First-principles data

- adsorbate-free Ru(0001) against model SiOCH (methylated a-SiO₂, 2.8 Si-bound CH₃ and 1.4 OH per square nanometre), initial uptake of bis(ethylcyclopentadienyl)ruthenium after the inhibitor (dimethylamino)trimethylsilane (100 Pa; a layer with a one-molecule gap in each cell wherever it stays, which leaves SiOCH with none), precursor at 10 Pa: transition-state theory on rev-vdW-DF2//r2SCAN+rVV10 (no better than guessing on published processes) (remark: this method missed its lab check on sticking probabilities; first steps on ideal surfaces, not a film's selectivity; one patch of a glass that a learned potential made; the limits are for a further step that takes 1 s or no time; the slab may have a lower form; this approach missed its lab check on selectivity; uptake on Ru(0001) may be too high; uptake on SiOCH may be too high) log10 uptake-rate ratio, Ru(0001) over SiOCH, at 150 °C (lower bound) 19.1, upper estimate of log10 of the uptake rate on Ru(0001) relative to SiOCH at 150 °C 22.0